First-principles data

Compound & Space group & Theory & Remark & Formation energy [eV per atom] \\
\hline
tetragonal Y2BiO2 & I4/mmm, tetragonal & mBEEF & doubtful: it includes the strain energy of another functional's geometry & -2.96 \\